Simulation summary

Crystal	Symmetry	System	Method	Remark	Result	lab value
monoclinic HfNbS4	P2/m	2D form, thickness of 4 layers	PBE+D3(BJ)	-	workfunction 5.38 eV	-
tetragonal PdAu(110) slab	P4/nmm	d_slab = 8.1 Å	DFT (r2SCAN)	-	workfunction 5.24 eV	-
tetragonal La5Y3O8H8	P-4m2	-	MACE-MPA-0 (machine-learned potential)	-	average volume per atom 14.4 Å^3/atom	-
trigonal GaAl2As3	P3m1	neutral interstitial hydrogen (H(i)), supercell of 24 atoms	DFT (r2SCAN)	-	maximum host-atom displacement Δr_max 0.417 Å	-
TiO2 (anatase)	-	(110) surface plane, d_slab = 6.7 Å	DFT (r2SCAN)	-	electron affinity 4.29 eV	TiO2 (anatase, I41/amd): electron affinity 3.9 eV
monoclinic InZnSiN3	Cc	-	PET-OMat-S (machine-learned potential)	-	average volume per atom 12.2 Å^3/atom	-
Al3NPAs	P3m1	(11-20) surface, 3.7 Å film	DFT (PBE)	doubtful: it includes the strain energy of another functional's geometry	surface energy per unit area 0.27 J/m^2	-
orthorhombic Ni2InSb(100) slab	Pmn21	d_slab = 3.8 Å	DFT (r2SCAN)	doubtful: it includes the strain energy of another functional's geometry	surface energy per unit area 0.95 J/m^2	-
β-Si3N4	P63/m	-	HSE03	-	calculated largest Eg near the Fermi energy 5.443 eV; calculated gap between the highest occupied and lowest unoccupied levels 5.443 eV	Si3N4 (amorphous): band gap 5.0 eV (298 K)
monoclinic Y2ScInN4	Cm	-	HSEsol	-	calculated largest Eg near the Fermi energy 1.926 eV; calculated gap between the highest occupied and lowest unoccupied levels 1.926 eV	-
rhombohedral Al2O3	R-3	-	DFT (PBEsol)	-	E_form -2.99 eV atom⁻¹	Al2O3 (α, R-3c): formation enthalpy -1675.7 kJ/mol
CdI2-type HfS2	-	2D form, thickness of 3 layers	DFT-LDA	-	E_vac − E_VBM 6.50 eV	-